Relaxed structures from a DFT study of Mg on Si's site at the 90° Shockley partial in Si (Fd-3m)

They can include metastable forms and reference structures, such as a clean host or a free molecule. Learned potentials proposed many of the starting structures, and made any amorphous part.

The defect in the dipole's cell (MgSi575, charge +2), relaxed in r2SCAN:
576
Lattice="18.8433 -18.9121 -0.0004 21.0148 18.9121 -0.0003 0 0 15.3992" pbc="T T T"
Si 16.452 -12.981 0.045
Si 23.078 -12.996 0.048
Si 18.669 -12.2 0.041
Si 25.256 -12.167 0.04
Si 11.933 -9.833 0.031
Si 18.637 -9.837 0
Si 14.171 -9.038 0
Si 9.709 -5.775 0.048
Si 30.724 5.816 0.039
Si 32.953 6.68 0.045
Si 21.79 9.854 0.002
Si 28.498 9.88 0.03
Si 15.162 12.169 0.026
Si 21.753 12.217 0.038
Si 17.337 13.003 0.035
Si 23.968 13.006 0.048
Si 20.999 -16.15 0.102
Si 16.551 -15.344 0.085
Si 7.477 -6.638 0.05
Si 9.698 -3.362 0.07
Si 31.829 -2.954 0.057
Si 5.065 -2.744 0.109
Si 35.351 2.767 0.093
Si 8.65 2.891 0.132
Si 30.734 3.399 0.051
Si 4.339 3.563 0.104
Si 17.225 15.358 0.088
Si 23.863 15.367 0.091
Si 19.406 16.165 0.094
Si 37.93 -0.387 0.175
Si 2.47 0.403 0.19
Si 35.671 0.407 0.225
Si 4.729 -0.391 0.261
Si 31.484 -0.663 0.357
Si 9.089 0.615 0.537
Si 29.296 -0.711 1.157
Si 11.363 0.624 1.427
Si 28.669 -2.905 1.726
Si 15.762 -0.393 1.697
Si 30.729 -6.795 1.85
Si 26.378 -5.929 1.843
Si 26.451 -3.588 1.8
Si 13.157 -3.465 1.828
Si 19.921 -3.536 1.841
Si 15.459 -2.737 1.826
Si 22.166 -2.74 1.839
Si 22.556 -0.398 1.833
Si 18.029 0.395 1.767
Si 24.91 0.368 1.849
Si 18.306 2.746 1.824
Si 11.781 2.905 1.786
Si 20.543 3.548 1.841
Si 13.997 3.592 1.805
Si 14.059 5.931 1.844
Si 15.295 -9.826 1.929
Si 21.944 -9.847 1.922
Si 28.519 -9.809 1.865
Si 17.527 -9.05 1.92
Si 24.144 -9.046 1.91
Si 17.566 -6.684 1.88
Si 24.169 -6.699 1.871
Si 19.8 -5.9 1.875
Si 13.092 -5.842 1.881
Si 25.064 2.745 1.881
Si 27.344 3.54 1.868
Si 20.646 5.911 1.875
Si 27.355 5.911 1.871
Si 16.265 6.701 1.867
Si 22.878 6.702 1.888
Si 9.688 6.788 1.862
Si 16.284 9.047 1.904
Si 22.907 9.069 1.922
Si 11.903 9.801 1.862
Si 18.48 9.854 1.916
Si 25.134 9.861 1.931
Si 17.682 -16.138 2.02
Si 19.886 -15.351 2.019
Si 13.09 -13 1.977
Si 19.778 -12.993 1.973
Si 15.317 -12.2 1.963
Si 21.981 -12.204 1.967
Si 10.823 -9.001 1.956
Si 10.833 -6.601 1.96
Si 32.907 -5.984 1.96
Si 6.321 -5.877 1.982
Si 32.832 -3.651 2.025
Si 6.244 -3.506 2.021
Si 34.963 -2.75 2.021
Si 8.468 -2.645 2.031
Si 31.944 2.682 2.01
Si 5.436 2.765 2.04
Si 34.171 3.533 2.004
Si 7.57 3.653 2.044
Si 7.506 5.983 1.972
Si 29.614 6.669 1.952
Si 29.618 9.065 1.953
Si 18.437 12.212 1.955
Si 25.107 12.232 1.968
Si 20.637 13.006 1.967
Si 20.522 15.366 2.012
Si 22.725 16.156 2.022
Si 1.393 -0.396 2.108
Si 38.997 0.412 2.1
Si 34.598 -0.399 2.178
Si 5.801 0.419 2.21
Si 32.296 0.322 2.298
Si 8.083 -0.311 2.397
Mg 28.295 0.591 3.015
Si 12.383 -0.304 3.421
Si 14.68 0.405 3.596
Si 29.598 -3.755 3.713
Si 12.031 -2.643 3.745
Si 19.114 -0.397 3.692
Si 21.379 0.407 3.704
Si 15.009 2.748 3.722
Si 17.233 3.537 3.748
Si 10.778 3.751 3.736
Si 25.22 -9.837 3.842
Si 20.846 -9.064 3.843
Si 27.419 -9.066 3.792
Si 20.876 -6.706 3.805
Si 27.412 -6.747 3.776
Si 14.211 -6.643 3.811
Si 29.626 -6.061 3.762
Si 16.463 -5.89 3.8
Si 23.091 -5.924 3.798
Si 23.186 -3.575 3.77
Si 16.566 -3.528 3.756
Si 25.415 -2.846 3.758
Si 18.828 -2.747 3.758
Si 21.638 2.762 3.761
Si 28.506 2.924 3.846
Si 23.899 3.549 3.772
Si 17.334 5.896 3.788
Si 23.99 5.917 3.808
Si 10.782 6.055 3.776
Si 13.002 6.732 3.772
Si 19.548 6.698 3.801
Si 26.238 6.697 3.813
Si 13.002 9.052 3.788
Si 19.577 9.061 3.837
Si 15.199 9.831 3.832
Si 21.791 9.853 3.849
Si 16.542 -15.347 3.936
Si 16.445 -12.985 3.896
Si 23.076 -12.998 3.898
Si 18.663 -12.206 3.892
Si 25.254 -12.171 3.891
Si 11.952 -9.796 3.882
Si 18.63 -9.845 3.851
Si 14.186 -9.017 3.85
Si 7.479 -6.641 3.902
Si 9.71 -5.776 3.898
Si 9.7 -3.363 3.92
Si 31.698 -2.842 3.931
Si 25.897 -0.566 3.872
Si 35.339 2.767 3.945
Si 30.793 3.53 3.908
Si 30.771 5.903 3.891
Si 32.985 6.735 3.896
Si 26.261 9.077 3.851
Si 28.5 9.875 3.882
Si 15.161 12.167 3.875
Si 21.754 12.217 3.887
Si 17.335 13.004 3.883
Si 23.969 13.006 3.897
Si 17.222 15.361 3.931
Si 23.865 15.367 3.94
Si 19.404 16.165 3.942
Si 20.998 -16.152 3.952
Si 5.066 -2.745 3.958
Si 37.918 -0.389 4.03
Si 2.47 0.402 4.04
Si 8.65 2.891 3.982
Si 4.339 3.561 3.954
Si 4.73 -0.391 4.111
Si 35.655 0.409 4.083
Si 31.052 -0.573 4.185
Si 9.093 0.615 4.387
Si 28.608 -0.663 5.276
Si 11.366 0.624 5.277
Si 15.76 -0.394 5.544
Si 28.581 -2.966 5.642
Si 22.414 -0.391 5.638
Si 18.026 0.394 5.61
Si 24.671 0.402 5.625
Si 11.783 2.905 5.636
Si 28.518 -9.808 5.716
Si 30.726 -6.795 5.694
Si 17.559 -6.688 5.732
Si 24.141 -6.731 5.733
Si 26.35 -5.999 5.718
Si 19.792 -5.905 5.726
Si 13.091 -5.843 5.732
Si 26.386 -3.68 5.702
Si 13.156 -3.465 5.678
Si 19.903 -3.542 5.69
Si 15.458 -2.738 5.675
Si 22.139 -2.745 5.687
Si 18.303 2.744 5.67
Si 25.002 2.76 5.69
Si 20.539 3.549 5.685
Si 13.999 3.591 5.654
Si 27.275 3.579 5.715
Si 14.06 5.93 5.693
Si 20.645 5.911 5.722
Si 16.266 6.699 5.716
Si 22.876 6.704 5.734
Si 9.688 6.788 5.713
Si 11.903 9.801 5.709
Si 13.086 -12.998 5.827
Si 19.773 -12.998 5.823
Si 15.314 -12.203 5.817
Si 21.975 -12.214 5.818
Si 21.933 -9.861 5.775
Si 15.292 -9.829 5.781
Si 17.524 -9.054 5.772
Si 24.131 -9.069 5.767
Si 10.821 -9.002 5.81
Si 10.832 -6.602 5.814
Si 32.895 -5.962 5.786
Si 6.322 -5.877 5.832
Si 32.81 -3.62 5.837
Si 27.333 5.936 5.764
Si 7.507 5.983 5.823
Si 29.605 6.667 5.81
Si 16.285 9.045 5.751
Si 22.906 9.071 5.77
Si 29.615 9.064 5.813
Si 18.48 9.854 5.764
Si 25.134 9.862 5.781
Si 18.437 12.213 5.802
Si 25.109 12.232 5.816
Si 20.637 13.005 5.815
Si 17.679 -16.141 5.867
Si 19.883 -15.355 5.868
Si 6.246 -3.506 5.87
Si 34.951 -2.75 5.852
Si 8.47 -2.645 5.881
Si 38.997 0.41 5.945
Si 31.935 2.698 5.854
Si 5.437 2.765 5.89
Si 34.168 3.537 5.861
Si 7.571 3.652 5.895
Si 20.522 15.364 5.858
Si 22.725 16.155 5.871
Si 1.394 -0.397 5.957
Si 34.49 -0.415 5.971
Si 32.138 0.317 6.086
Si 5.804 0.419 6.059
Si 8.086 -0.311 6.247
Si 12.385 -0.304 7.272
Si 27.904 0.352 7.304
Si 14.681 0.403 7.446
Si 27.424 -6.761 7.643
Si 29.639 -6.067 7.613
Si 29.637 -3.761 7.585
Si 16.556 -3.536 7.608
Si 23.184 -3.547 7.622
Si 18.816 -2.752 7.611
Si 25.398 -2.763 7.601
Si 12.031 -2.643 7.596
Si 19.087 -0.398 7.55
Si 25.664 -0.406 7.553
Si 21.338 0.41 7.565
Si 15.011 2.746 7.572
Si 28.375 2.686 7.604
Si 21.623 2.764 7.612
Si 17.233 3.534 7.598
Si 23.884 3.553 7.616
Si 10.78 3.751 7.587
Si 17.336 5.892 7.635
Si 10.783 6.055 7.626
Si 13.004 6.732 7.621
Si 19.549 6.697 7.649
Si 13.002 9.053 7.636
Si 16.446 -12.986 7.747
Si 23.077 -12.999 7.75
Si 18.663 -12.206 7.742
Si 25.255 -12.173 7.743
Si 11.928 -9.835 7.733
Si 18.631 -9.844 7.702
Si 25.222 -9.84 7.696
Si 20.846 -9.059 7.695
Si 27.425 -9.076 7.652
Si 14.168 -9.041 7.701
Si 14.199 -6.66 7.662
Si 20.875 -6.698 7.658
Si 16.452 -5.9 7.651
Si 23.087 -5.905 7.651
Si 30.712 5.817 7.744
Si 23.981 5.923 7.659
Si 26.221 6.728 7.683
Si 32.945 6.678 7.748
Si 19.578 9.059 7.684
Si 26.253 9.098 7.715
Si 15.197 9.839 7.673
Si 21.792 9.853 7.698
Si 28.497 9.881 7.737
Si 15.155 12.179 7.706
Si 21.755 12.216 7.734
Si 17.333 13.007 7.727
Si 23.97 13.005 7.746
Si 20.999 -16.153 7.8
Si 16.543 -15.349 7.784
Si 7.478 -6.637 7.755
Si 9.71 -5.774 7.751
Si 9.7 -3.362 7.771
Si 31.757 -2.874 7.794
Si 5.068 -2.745 7.807
Si 35.34 2.766 7.789
Si 8.653 2.89 7.833
Si 30.715 3.398 7.757
Si 4.339 3.56 7.804
Si 17.216 15.364 7.77
Si 23.867 15.366 7.787
Si 19.4 16.165 7.782
Si 37.884 -0.393 7.85
Si 2.475 0.402 7.885
Si 35.599 0.398 7.883
Si 4.733 -0.391 7.959
Si 31.281 -0.593 8.151
Si 9.095 0.614 8.239
Si 29.031 -0.623 9.07
Si 11.37 0.623 9.13
Si 15.754 -0.395 9.401
Si 30.737 -6.797 9.548
Si 26.421 -3.601 9.523
Si 13.154 -3.469 9.529
Si 19.895 -3.544 9.543
Si 28.629 -2.902 9.474
Si 15.454 -2.74 9.527
Si 22.126 -2.741 9.542
Si 22.386 -0.388 9.497
Si 18.015 0.395 9.472
Si 24.626 0.415 9.483
Si 18.299 2.745 9.525
Si 24.972 2.761 9.546
Si 11.786 2.904 9.487
Si 27.269 3.506 9.542
Si 14.003 3.587 9.505
Si 20.534 3.551 9.541
Si 14.063 5.926 9.54
Si 21.942 -9.85 9.624
Si 15.29 -9.833 9.63
Si 28.524 -9.816 9.572
Si 17.521 -9.055 9.622
Si 24.14 -9.05 9.615
Si 17.555 -6.69 9.582
Si 24.159 -6.705 9.578
Si 32.914 -5.983 9.643
Si 19.786 -5.905 9.578
Si 26.365 -5.94 9.554
Si 13.087 -5.849 9.583
Si 20.64 5.913 9.575
Si 27.336 5.888 9.588
Si 16.269 6.697 9.561
Si 22.871 6.705 9.588
Si 9.691 6.783 9.565
Si 16.287 9.043 9.591
Si 22.903 9.072 9.623
Si 11.907 9.798 9.56
Si 18.483 9.852 9.611
Si 25.128 9.872 9.641
Si 18.439 12.21 9.645
Si 17.682 -16.139 9.714
Si 19.885 -15.352 9.716
Si 13.085 -13.006 9.676
Si 19.778 -12.995 9.672
Si 15.312 -12.204 9.665
Si 21.979 -12.206 9.667
Si 10.815 -9.013 9.66
Si 10.829 -6.61 9.663
Si 6.319 -5.875 9.684
Si 32.847 -3.649 9.7
Si 6.244 -3.505 9.722
Si 34.977 -2.755 9.711
Si 8.469 -2.644 9.732
Si 31.948 2.672 9.709
Si 5.436 2.764 9.74
Si 34.172 3.533 9.705
Si 7.571 3.651 9.745
Si 7.508 5.981 9.674
Si 29.595 6.647 9.659
Si 29.61 9.051 9.66
Si 25.104 12.239 9.672
Si 20.638 13.004 9.662
Si 20.524 15.364 9.7
Si 22.725 16.156 9.714
Si 1.386 -0.397 9.791
Si 38.985 0.409 9.769
Si 34.594 -0.407 9.863
Si 5.802 0.419 9.909
Si 32.313 0.326 10.009
Si 8.084 -0.311 10.097
Si 12.388 -0.305 11.127
Si 28.037 0.329 11.062
Si 25.757 -0.395 11.34
Si 14.687 0.403 11.307
Si 29.648 -3.75 11.419
Si 25.426 -2.742 11.44
Si 12.031 -2.644 11.447
Si 19.088 -0.398 11.41
Si 21.336 0.411 11.431
Si 15.013 2.747 11.426
Si 28.4 2.666 11.445
Si 10.78 3.748 11.437
Si 25.225 -9.834 11.543
Si 20.851 -9.052 11.543
Si 27.424 -9.06 11.494
Si 14.198 -6.661 11.512
Si 20.884 -6.691 11.505
Si 27.425 -6.74 11.478
Si 29.643 -6.057 11.458
Si 16.452 -5.9 11.502
Si 23.098 -5.892 11.497
Si 16.555 -3.536 11.46
Si 23.205 -3.533 11.463
Si 18.814 -2.751 11.464
Si 21.62 2.764 11.468
Si 17.236 3.536 11.455
Si 23.878 3.556 11.478
Si 17.334 5.896 11.489
Si 23.979 5.92 11.512
Si 10.785 6.051 11.477
Si 13.006 6.726 11.468
Si 19.549 6.696 11.506
Si 26.229 6.693 11.519
Si 13.009 9.044 11.482
Si 19.575 9.059 11.538
Si 15.207 9.819 11.52
Si 20.998 -16.152 11.649
Si 16.551 -15.343 11.632
Si 16.45 -12.982 11.595
Si 23.079 -12.997 11.598
Si 18.667 -12.201 11.591
Si 25.256 -12.168 11.591
Si 11.929 -9.838 11.582
Si 18.635 -9.839 11.551
Si 14.167 -9.042 11.551
Si 7.477 -6.642 11.603
Si 9.708 -5.778 11.599
Si 9.699 -3.365 11.621
Si 31.78 -2.896 11.64
Si 35.352 2.768 11.639
Si 30.728 3.394 11.604
Si 30.717 5.811 11.592
Si 32.947 6.676 11.596
Si 26.257 9.075 11.555
Si 21.789 9.851 11.553
Si 28.496 9.873 11.584
Si 15.178 12.151 11.553
Si 21.751 12.216 11.587
Si 17.346 12.998 11.576
Si 23.964 13.012 11.598
Si 17.244 15.354 11.621
Si 23.859 15.371 11.639
Si 19.42 16.163 11.634
Si 5.062 -2.743 11.657
Si 37.943 -0.389 11.711
Si 2.461 0.401 11.73
Si 8.651 2.89 11.683
Si 4.338 3.562 11.653
Si 4.723 -0.39 11.806
Si 35.695 0.411 11.752
Si 31.334 -0.613 11.998
Si 9.092 0.614 12.088
Si 29.069 -0.612 12.885
Si 11.365 0.623 12.979
Si 28.66 -2.891 13.321
Si 15.769 -0.395 13.261
Si 22.447 -0.385 13.337
Si 18.04 0.393 13.341
Si 24.71 0.409 13.308
Si 11.784 2.903 13.337
Si 28.522 -9.809 13.415
Si 30.746 -6.811 13.382
Si 17.562 -6.686 13.431
Si 24.168 -6.697 13.423
Si 19.794 -5.9 13.425
Si 26.375 -5.929 13.398
Si 13.088 -5.848 13.432
Si 26.448 -3.589 13.362
Si 13.156 -3.468 13.38
Si 19.909 -3.538 13.39
Si 15.457 -2.739 13.38
Si 22.145 -2.735 13.384
Si 18.308 2.744 13.381
Si 24.995 2.757 13.393
Si 20.547 3.544 13.405
Si 27.288 3.496 13.388
Si 13.999 3.591 13.356
Si 14.06 5.93 13.394
Si 20.645 5.908 13.43
Si 27.345 5.88 13.434
Si 16.266 6.701 13.417
Si 22.878 6.694 13.448
Si 9.689 6.788 13.411
Si 11.91 9.789 13.401
Si 13.091 -13.003 13.525
Si 19.78 -12.992 13.521
Si 15.317 -12.201 13.514
Si 21.982 -12.202 13.516
Si 15.294 -9.829 13.479
Si 21.946 -9.846 13.472
Si 17.525 -9.051 13.47
Si 10.817 -9.012 13.508
Si 24.144 -9.043 13.462
Si 10.83 -6.609 13.512
Si 32.931 -6.015 13.48
Si 6.318 -5.875 13.531
Si 32.886 -3.693 13.526
Si 7.507 5.983 13.522
Si 29.6 6.647 13.506
Si 16.284 9.048 13.452
Si 22.905 9.065 13.476
Si 29.612 9.05 13.507
Si 18.481 9.854 13.466
Si 25.13 9.865 13.48
Si 18.438 12.212 13.504
Si 25.104 12.235 13.516
Si 20.637 13.006 13.517
Si 17.685 -16.137 13.566
Si 19.888 -15.35 13.567
Si 6.242 -3.505 13.569
Si 34.998 -2.764 13.552
Si 8.466 -2.644 13.58
Si 39.003 0.413 13.642
Si 31.963 2.674 13.557
Si 5.434 2.765 13.589
Si 34.182 3.537 13.554
Si 7.569 3.652 13.594
Si 20.522 15.365 13.561
Si 22.723 16.158 13.573
Si 1.396 -0.394 13.654
Si 34.65 -0.41 13.693
Si 32.394 0.333 13.814
Si 5.796 0.419 13.757
Si 8.079 -0.311 13.945
Si 28.11 0.311 14.884
Si 12.382 -0.304 14.973
Si 29.68 -3.78 15.248
Si 25.831 -0.402 15.192
Si 14.678 0.405 15.151
Si 27.425 -9.059 15.341
Si 27.432 -6.739 15.321
Si 29.658 -6.08 15.294
Si 23.104 -5.89 15.343
Si 16.566 -3.532 15.31
Si 23.216 -3.53 15.307
Si 18.831 -2.748 15.314
Si 25.438 -2.741 15.278
Si 12.03 -2.643 15.295
Si 19.146 -0.4 15.273
Si 21.431 0.398 15.302
Si 15.009 2.748 15.274
Si 28.418 2.661 15.3
Si 21.653 2.756 15.328
Si 17.232 3.538 15.302
Si 23.922 3.526 15.349
Si 10.778 3.751 15.285
Si 17.334 5.896 15.339
Si 10.782 6.055 15.325
Si 13.003 6.734 15.322
Si 13.002 9.055 15.338
Si 25.226 -9.833 15.39
Si 20.853 -9.05 15.391
Si 14.203 -6.657 15.361
Si 20.889 -6.689 15.353
Si 16.458 -5.896 15.351
Si 23.996 5.903 15.37
Si 19.548 6.698 15.354
Si 26.234 6.707 15.357
Si 19.576 9.061 15.388
Si 26.258 9.084 15.397
Si 15.2 9.833 15.382
